Simulation summary

## C<sub>8</sub>H<sub>10</sub>BaN<sub>4</sub>O<sub>8</sub> (space group P-1, No. 2)
r²SCAN+rVV10 results
VB1–VB2 splitting: 0.00 eV

## LaMn2C2 (space group Fddd)
r2SCAN meta-GGA results
electric field gradient (EFG) V<sub>zz</sub> at lanthanum nuclei: 4.61 ×10²¹ V/m²
η<sub>Q</sub>(La): 0.04
La NQCC (absolute value): 22.9 MHz
max. NQR freq. (La): 4.92 MHz
electric field gradient (EFG) V<sub>zz</sub> at manganese nuclei: 4.32 ×10²¹ V/m²
η<sub>Q</sub>(Mn): 0.06

## Tl2PbHfSe4 (space group C2/c)
r²SCAN+rVV10 results
convex hull distance ΔE<sub>hull</sub>: 0.0 meV per atom
cohesive energy (E<sub>coh</sub>): 4.11 eV/atom
density: 8.24 g/cm³
spin-orbit-corrected formation energy per atom: -0.885 eV/atom

## strontium uranium americium oxide (Sr<sub>2</sub>UAmO<sub>6</sub>) (space group P2<sub>1</sub>/c, No. 14)
r²SCAN+U results
Bader volume averaged over Sr sites: 17.2 Å³
Bader volume averaged over U sites: 15.4 Å³
Bader volume averaged over Am sites: 17.7 Å³
Bader volume averaged over O sites: 15.3 Å³

## NaCl-type PuAs
r²SCAN+rVV10 results
Drude plasma energy ħΩ_p: 1.68 eV
Fermi velocity v<sub>F</sub> (rms): 3.90 ×10⁵ m/s
ρ<sub>0λ</sub> product: 73.2 ×10⁻¹⁶ Ω m²

## K<sub>4</sub>SrP<sub>2</sub>S<sub>8</sub> (space group Ibam, No. 72)
r²SCAN+rVV10 results
electron DOS effective mass: 3.4 m_e
effective density of states for electrons at T = 300 K: 1.5e+20 per cm³
splitting between the lowest and second-lowest conduction bands: 0.00 eV
hole mass: 3.2 m_e
valence-band density-of-states effective mass: 5.5 m_e
effective density of states in the valence band at 300 K: 3.3e+20 per cm³

## potassium americium fluoride (K<sub>3</sub>AmF<sub>8</sub>) (space group I4/mmm, No. 139)
r2SCAN meta-GGA results
magnetization M: 0.33 μB/atom

## intermetallic Sc<sub>8</sub>FeGa<sub>2</sub> (space group C2/m, No. 12)
r2SCAN meta-GGA results
per-atom electron population of the occupied Ga(4p) states: 3.0
occupied Ga 4p band center relative to the Fermi level: -2.05 eV

## intermetallic AgAuAl (space group Cmcm, No. 63)
r2SCAN meta-GGA results
color coordinate L*: 85
CIELAB a*: 0.00
CIE b*: 0.00
C*: 0.00

## ZnC<sub>8</sub>O<sub>4</sub>F<sub>4</sub>·4H<sub>2</sub>O (space group P-1, No. 2)
r²SCAN+rVV10 shifted to the HSE06 gap results
n(589 nm) at 44° from the a axis: 1.51
principal refractive index at 589 nm (9° from b): 1.78
index of refraction at 589 nm for light polarized 42° from the c-axis: 1.82

## barium titanium oxide (Ba<sub>4</sub>Ti<sub>3</sub>O<sub>10</sub>) (space group Fmm2, No. 42)
r²SCAN shifted to the HSE06 gap results
direct absorption edge (α = 1 μm⁻¹): 4.26 eV
calculated optical absorption onset relative to E<sub>g</sub>: 0.42 eV
direct absorption edge (α = 10 μm⁻¹): 4.42 eV
direct-transition absorption coefficient α(589 nm): 0.00 per μm
ideal solar conversion efficiency of a 0.5 micron thick PV cell without phonon-assisted absorption: 0.0 %

## yttrium gold carbide (Y<sub>3</sub>AuC) (space group Pnma, No. 62)
r2SCAN meta-GGA results
magnetization M: 0.18 μB/atom

## Ca<sub>2</sub>Cu<sub>4</sub>SbAs<sub>3</sub> (space group P-4m2, No. 115)
r2SCAN meta-GGA results
remark: metallic, and in good metals electrons carry most of the heat
bulk/shear modulus ratio: 2.45
longitudinal speed of sound: 4.59 km s⁻¹
S-wave velocity V<sub>S</sub>: 2.36 km s⁻¹
average sound velocity: 2.64 km s⁻¹
Debye temperature: 297 K
κ<sub>L</sub>,min: 0.74 W/m·K

## chromium iridium oxide (CrIrO<sub>4</sub>) (space group I4<sub>1</sub>md, No. 109)
HSE06 hybrid DFT results
max. abs. magnetic moment per Cr atom (within atomic spheres): 2.28 μ_B
max. abs. magnetic moment per Ir atom (within atomic spheres): 0.67 μ_B
max. abs. magnetic moment per O atom (within atomic spheres): 0.27 μ_B

## L12 LaSn<sub>3</sub>, 119Sn Mössbauer spectroscopy
r2SCAN meta-GGA results
Sn Mössbauer shift δ (w.r.t. CaSnO<sub>3</sub> or SnO<sub>2</sub>): 2.48 mm/s
tin quadrupole splitting Δ: -1.43 mm/s
electric field gradient (EFG) V<sub>zz</sub> at tin nuclei: 17.2 ×10²¹ V/m²
η<sub>Q</sub>(Sn): 0.00

## NaAg<sub>2</sub>ICl<sub>8</sub> (space group P2/m, No. 10)
HSE06 hybrid DFT results
calculated energy band gap: 1.55 eV

## yttrium indium selenide (YInSe<sub>3</sub>) (space group R3m, No. 160)
r²SCAN+rVV10 results
∂E<sub>g</sub>/∂p: 113 meV/GPa
calculated dE_g/d ln V: -3.88 eV
calculated volume deformation potential of the minimum direct band gap: -3.88 eV
hydrostatic bulk modulus: 34.4 GPa

## intermetallic Mg<sub>2</sub>Al<sub>7</sub> (space group P-31m, No. 162)
r2SCAN meta-GGA results
unscreened Drude plasma frequency ħω_p: 9.77 eV
lowest plasmon energy: 14.80 eV
−ε<sub>1</sub>/ε<sub>2</sub> at 633 nm: 1.8
solar absorptance of an opaque sample: 11 %
VLT (10 nm film): 10 %
width of the hyperbolic frequency range: 0.00 eV

## manganese titanium oxide (Mn<sub>3</sub>TiO<sub>6</sub>) (space group P1, No. 1)
r²SCAN+U shifted to the HSE06 gap results
principal refractive index at 589 nm (25° from b): 2.64
n(589 nm) at 16° from the a axis: 2.82
index of refraction at 589 nm for light polarized 31° from the c-axis: 3.11

## Na<sub>2</sub>Cd<sub>2</sub>PoO<sub>6</sub> (space group C2/m, No. 12)
r2SCAN meta-GGA results
electron m* (∥ b): 0.40 m_e
electron effective mass along a direction 6° from [100]: 0.43 m_e
electron effective mass in a direction tilted 6 degrees from the perpendicular to the ab plane: 0.51 m_e

## yttrium iridium phosphide (YIrP) (space group I4<sub>1</sub>md, No. 109)
r2SCAN meta-GGA results
formation enthalpy: -1.34 eV/atom

## calcium iron gallium oxide (CaFeGaO<sub>4</sub>) (space group Cmcm, No. 63)
r²SCAN+U results
spacing between the uppermost valence band and the next one of like spin: 0.01 eV

## radium lutetium iron oxide (RaLuFe<sub>4</sub>O<sub>7</sub>) (space group P1, No. 1)
HSE06 hybrid DFT results
calculated E<sub>g</sub>^dir: 2.18 eV
calculated E<sub>g</sub>^SOC: 2.11 eV

## RbPdH<sub>2</sub>F<sub>8</sub> (space group P-1, No. 2)
r2SCAN meta-GGA results
hole effective mass along a direction 19° from [11−1]: 5.5 m_e
hole effective mass along a direction 8° from [111]: 7.7 m_e
hole effective mass along a direction 13° from [1−10]: 11 m_e